At the HSE level, Au substituting for V in V2GaC [P63/mmc] (1 in 16) (remark: doubtful: it includes the strain energy of another functional's geometry) shows a substitution energy of 4.0 eV.
According to WC, In$_{5}$Co(100) surface [I4/mcm, no. 140] (10.4 Å film) has a density of states within about 0.4 eV of the Fermi level of 0.641 states/eV per atom.